DFT results

At the DFT-r2SCAN level, SnIn2Pt3 in Cmcm, no. 63 shows a states at Fermi level with spin-orbit coupling of 0.36 per eV per atom.
According to r2SCAN+rVV10 shifted to the HSE06 gap, MgTlRbBr6 in P312, no. 149 has a computed onset above band gap of 0.06 eV, an onset of direct absorption at 10 per μm of 3.06 eV, a direct absorption at 589 nm of 0.00 per μm and an efficiency of an ideal solar cell 0.5 μm thick by direct absorption of 7.7 %.
At the DFT-r2SCAN level, Pb3La5Se in P63/mcm, no. 193 shows a site moments (Pb) of -0.05 μB.
According to DFT-r2SCAN, wolframite-type ScNbO4 in P2/c has a shear modulus of 69.0 GPa, a Young's modulus of 184 GPa, a Poisson ratio of 0.33, a density of 4.80 g/cm³, a hydrostatic bulk modulus of 177 GPa and a universal anisotropy index of 0.82.
At the r2SCAN+rVV10 level, IrRhBa6 in C2/m, no. 12 shows a nearest neighbours (Ba–Ir) of 3.03 Å and a nearest neighbours (Ba–Rh) of 3.05 Å.
At the DFT-r2SCAN level, Hf8Bi in I4/mmm shows a reflectance (450 nm) of 49 %, a reflectance (550 nm) of 52 %, a reflectance (633 nm) of 51 % and a reflectance (650 nm) of 53 %.
According to DFT-r2SCAN, RbNbF6 (rubidium hexafluoroniobate(V)) in R-3, no. 148 has a volume of 16 Å³/atom.
According to r2SCAN+U, BaFe2IrO8 in C2/m, no. 12 (remark: elastically unstable) has a density of 6.06 g/cm³.